{"formula": "Au₃Pd₄Pt", "sg": "I4/mmm", "xc": "r2SCAN", "modulus of rigidity [GPa]": 44.7, "E-modulus [GPa]": 124, "Poisson's ratio σ": 0.39, "mass density [g/cm3]": 15.8, "bulk modulus under hydrostatic loading [GPa]": 181, "universal anisotropy": 1.3}
{"formula": "LiPaS₃Tl", "sg": "Cmcm", "xc": "r2SCAN", "energy above hull (E_hull) [meV atom⁻¹]": 15, "cohesive energy Ec [eV per atom]": 4.62, "mass density [g/cm3]": 5.92, "ΔEf with SOC [eV per atom]": -1.438}